When subsurface C_i in TiSi2(111) (C54 phase, Si termination) (axes a < b < c, 1.5 C atoms/nm², most stable site up to 2.15 Å deep) is calculated with rev-vdW-DF2 (remark: the clean surface is partly reconstructed; a host atom moved far off its site), the greatest distance moved by a host atom is 1.30 Å and the host-lattice distortion energy E_dist is 1.81 eV.